Calculated properties

Formula	Symmetry	System	Functional	Remark	Result
C-type Y2O3	-	vanadium at the Y position, on the Y site with 6 O neighbours at a mean 2.28 Å, net spin 2 μB at charge 0 and 3 μB at charge -1	HSE06	the host also self-traps holes; such values missed their lab check	emission width at 0 K (hole capture at charge -1) 0.62 eV
CdTe	-	Ru at the Cd position, net spin 0 μB at charge +2 and 1 μB at charge +1	HSE06	such values missed their lab check	emission width at 0 K (electron capture at charge +2) 0.12 eV
GaP	-	Mn at the Ga position, net spin 4 μB at charge 0 and 5 μB at charge -1	r2SCAN	such values missed their lab check	emission width at 0 K (electron capture at charge 0) 0.12 eV; emission width at 0 K (hole capture at charge -1) 0.10 eV
MgO	-	Au at the Mg position, net spin 2 μB at charge +1 and 1 μB at charge 0	HISS	the spin is unsure; such values missed their lab check	emission width at 0 K (hole capture at charge 0) 0.69 eV
AlN	-	N self-interstitial, net spin 2 μB at charge +1 and 1 μB at charge 0	r2SCAN	such values missed their lab check	emission width at 0 K (electron capture at charge +1) 0.53 eV
HfZrO4	Pc, no. 7	Au at the Hf position, net spin 1 μB at charge -4 and 0 μB at charge -5, in a metastable form at charge -4	DD-r²SCAN	one charge is never the lowest (negative U); it has rearranged away from the named sites; an unsure charge correction; the host also self-traps holes; such values missed their lab check	emission width at 0 K (hole capture at charge -5) 0.46 eV
A-La2O3	-	Ge at the La position, net spin 1 μB at charge 0 and 0 μB at charge -1, in a metastable form at charge 0	DD-r²SCAN	one charge is never the lowest (negative U); such values missed their lab check	emission width at 0 K (electron capture at charge 0) 0.55 eV
4H-SiC	P63mc	B on Si's site next to Mg on Si's site, on the quasi-cubic site of Si and the quasi-cubic site of Si, net spin 2 μB at charge -1 and 1 μB at charge -2	r2SCAN	the spin is unsure; such values missed their lab check	emission width at 0 K (electron capture at charge -1) 0.36 eV; emission width at 0 K (hole capture at charge -2) 0.27 eV